MgZn2AsClI2 (Pm) by r2SCAN meta-GGA => frequency of the lowest Γ-point optical mode (negative values denote imaginary frequencies) 32.77 1/cm, mean high-frequency relative permittivity 4.703, zero-frequency electronic refractive index (directional average) 2.169
Li2MgSiSe3S (P1) by PET-OMAD-S (machine-learned potential) => frequency of the lowest Γ-point optical mode (negative values denote imaginary frequencies) 67.72 1/cm
ordered Ga$_{0.25}$In$_{0.75}$N (Pmn2$_1$) by DFT (PBEsol) => frequency of the lowest Γ-point optical mode (negative values denote imaginary frequencies) 84.41 1/cm
CsLiMnTe2 (I-4m2), +1.6% biaxial strain in the (001) plane, other dimensions held by HSEsol (remark: not the ground state) => frequency of the lowest Γ-point optical mode (negative values denote imaginary frequencies) 45.23 1/cm
CsBiIn2Br6 (R3) by r2SCAN meta-GGA => frequency of the lowest Γ-point optical mode (negative values denote imaginary frequencies) 22.38 1/cm
Na$_2$ZnHfSeS$_3$ (Cm) by PET-OMAD-S (machine-learned potential) => frequency of the lowest Γ-point optical mode (negative values denote imaginary frequencies) 64.98 1/cm
LaTeCl (Pnma) by r2SCAN meta-GGA => frequency of the lowest Γ-point optical mode (negative values denote imaginary frequencies) 60.81 1/cm, lattice thermal conductivity at 300 K, averaged over x, y and z 2.243 W/m-K, mean phonon thermal conductivity κ$_{ph}$ at 300 K, excluding phonon-isotope scattering 2.260 W/m-K
TaPtSe$_3$Te (Cm), (100) plane strained biaxially by -2.4% by r²SCAN+D3(BJ) => frequency of the lowest Γ-point optical mode (negative values denote imaginary frequencies) 72.93 1/cm
ZrFeRhGa (F$\bar{4}$3m), at a pressure of 3 GPa by PET-OMAD-S (machine-learned potential) => frequency of the lowest Γ-point optical mode (negative values denote imaginary frequencies) 193.7 1/cm
Ag$_2$GeSTe$_2$ (Cmc2$_1$) by r2SCAN meta-GGA => frequency of the lowest Γ-point optical mode (negative values denote imaginary frequencies) 22.87 1/cm, lattice thermal conductivity at 300 K, averaged over x, y and z 0.414 W/m-K, mean phonon thermal conductivity κ$_{ph}$ at 300 K, excluding phonon-isotope scattering 0.416 W/m-K
AlB2-type NbB$_2$ (P6/mmm) by r2SCAN meta-GGA => frequency of the lowest Γ-point optical mode (negative values denote imaginary frequencies) 425.0 1/cm
Mn$_2$Al (I4/mcm) by PET-OMat-S (machine-learned potential) (remark: not the ground state) => frequency of the lowest Γ-point optical mode (negative values denote imaginary frequencies) 43.02 1/cm
tetragonal YNbO$_4$ (I4$_1$/a) by DFT (PBEsol) => frequency of the lowest Γ-point optical mode (negative values denote imaginary frequencies) 102.0 1/cm
Mg$_2$HgZnTe$_4$ (P$\bar{4}$m2) by BEEF-vdW => frequency of the lowest Γ-point optical mode (negative values denote imaginary frequencies) 24.30 1/cm
CaCuSi2 (P63/mmc) by MACE-MPA-0 (machine-learned potential) => frequency of the lowest Γ-point optical mode (negative values denote imaginary frequencies) 63.02 1/cm
MgPd$_5$ (Cmmm), at a pressure of 1.5 GPa by EAM (force field) => frequency of the lowest Γ-point optical mode (negative values denote imaginary frequencies) 108.4 1/cm